Q: What does PBEsol + Landauer transport give for the bcc W(110) / 7 N atoms per nm² / bcc W(110) junction (listed from the bottom up, close-packed rows parallel) (remark: the same calculation in r2SCAN missed its lab check on sharp joins of pure metals; an idealized interface)?
A: The specific resistance (resistance × area) is 1.02 fΩ m², the electron reflection coefficient R (mean) is 47.6 % and the Landauer conductance per unit area is 0.4665 ×10¹⁵ S/m².

Task: estimate the r2SCAN ΔSCF on r2SCAN+rVV10 geometries result for a surface Ni atom (bonded to 6 Al and 4 Ni, and to Al of the adsorbate; 0.2 Å below the adsorbate-free surface's top heavy atom) beside intact adsorbed AlMe2Cl on clean NiAl(110) slab (adsorbed at an areal density of 1.08/nm²) (remark: its lab check passed, but had no case like this).
Answer: Ni 2p3/2 XPS peak position on a Fermi-referenced binding-energy scale calibrated with one measured line 853.00 eV, ΔEB(Ni 2p3/2) relative to the substrate line 0.12 eV, Ni 2p3/2 initial-state shift vs. the substrate line 0.09 eV and final-state term of ΔEB(Ni 2p3/2) relative to the substrate peak 0.03 eV